Simulation summary

Ca5SeTe4 [Immm]
functional: HSE06 + SOC
undoped Seebeck coefficient (900 K): -302 μV/K

Cd2HgSeTe2 [Cmc2_1]
functional: r2SCAN+rVV10
rms displacement at 298 K (Hg, a): 0.193 Å
rms displacement at 298 K (Hg, b): 0.200 Å
rms displacement at 298 K (Hg, c): 0.194 Å
rms displacement at 298 K (Cd, a): 0.160 Å
rms displacement at 298 K (Cd, b): 0.164 Å
rms displacement at 298 K (Cd, c): 0.165 Å

CaAsO3 [Cmcm]
functional: DFT-r2SCAN
daylight through a 10 nm film: 82 %

chalcopyrite As2BeGe, hydrogen at an interstitial site (H(i))
functional: DD-RSH-CAM
transition level above valence band (+1/-1): 0.94 eV
transition level below conduction band (+1/-1): 0.35 eV

CN4Pu2 [P-3m1]
functional: DFT-r2SCAN
net magnetic moment: 1.14 μB per atom

Fe2PSn [Pmmn]
functional: r2SCAN + SOC
orbital moments (spins along a, Fe): 0.049 μB
orbital moments (spins along c, Fe): 0.045 μB

AuCu4Pd7 [P-3m1]
functional: DFT-r2SCAN
field gradient Vzz (Au): -0.81 ×10²¹ V/m²
field gradient's asymmetry (Au): 0.00
quadrupole coupling size (Au): 10.8 MHz
highest NQR line (Au): 5.38 MHz

GeLa2Zn [P2_1/m]
functional: DFT-r2SCAN
volume: 27.4 Å³ per atom

Al3MnPt4 [R-3m]
functional: r2SCAN + SOC
orbital moments (spins along c, Mn): 0.013 μB
orbital moments (spins along a, Mn): 0.015 μB

I-43d Sc4C3(100) on I-42m Zr3GeO8(001)
functional: r2SCAN+rVV10
interface dipole: -1.55 eV

I41md NbP(001) on Pbcn BiVO4(010)
functional: r2SCAN+rVV10 with HSE06 band edges
remark: this method failed a lab check: a barrier's change between two metals on one substrate
electron barrier: 0.52 eV

CaGa4Ir2Rh [R-3m], Mössbauer hyperfine parameters of 193Ir
functional: DFT-r2SCAN
quadrupole splitting (Ir): 0.19 mm/s
field gradient Vzz (Ir): 1.26 ×10²¹ V/m²
field gradient's asymmetry (Ir): 0.00